Calculations on a neutral vacant Sb site in ZrNbSb (I4/mmm, tetragonal) (30-atom cell, chemical potentials of the pure elements) with HSE06 hybrid DFT (remark: doubtful: it includes the strain energy of another functional's geometry) yield an E_f of 4.77 eV.